Simulation summary

Calculations on TaNbC₂ (P-6m2) (10 GPa) with DFT (LDA) yield a N(E) within ~0.2 eV of EF of 0.393 states/eV per atom and an average band velocity magnitude at EF of 4.569 10⁵ m/s. Calculations on Fe4CoNi2 (Fmm2) (+3% biaxial strain in the (001) plane) with DFT-PBEsol yield a longest center-to-vertex distance in the Co coordination polyhedron of 2.492 angstrom and an ε⊥ (normal to the (001) plane) of -2.397 %. With HSE06+D3, we obtain for C2H12B2N2 (P21/c) a computed minimum direct band gap of 7.748 eV. With r2SCAN+D3(BJ), we obtain for SiCl₄ (I-43m) (2 GPa) a hole effective mass mh* harmonically averaged over directions of 1.494 m_e.